Ga4Sb2SeSn (I-42m) by HSE06 → computed E_g (direct) 0.66 eV, computed E_g (with SOC) 0.52 eV
BrCa16F7N8 (P-1) by HSE06 → total magnetic moment per atom 0.00 μ_B/atom